Computed values

| crystal | space group | system | method | remark | result |
|---|---|---|---|---|---|
| InGdSe2 | R-3m | - | WC | - | calculated energy band gap 0.00 eV |
| MnSn2 (manganese distannide) | I4/mcm | under biaxial strain of +2.4% in the (110) plane | PBEsol | - | calculated energy band gap 0.00 eV |
| Os2Sc | Fd-3m | in the unit cell of NpOs2 | LDA | - | bulk modulus B 210 GPa |
| ordered Hf0.25Ti0.75Se2 | C2/m | pressurized to 0.5 GPa | revTPSS | - | density of states N(E) averaged over approximately EF ± 0.4 eV 0.259 states/eV per atom |
| ZnCN2 (zinc cyanamide) | R-3m | - | PBEsol | - | average electron effective mass 0.69 m_0 |
| VCuO3 | Im-3 | under biaxial strain of +1.6% in the (111) plane | LDA | - | density of states N(E) averaged over approximately EF ± 0.4 eV 0.560 states/eV per atom |
| TaCo | Pm-3m | -3% biaxial strain in the (001) plane | r²SCAN | not the ground state; doubtful | volume per atom 14.1 Å^3/atom |
| Ti | P6/mmm | -0.5% uniaxial strain along [0001] | TPSS | - | mean carrier speed at the Fermi energy 2.177 10⁵ m/s; ΔE vs. the undeformed cell 0.244 meV/atom; tension-positive uniaxial stress -1.285 GPa |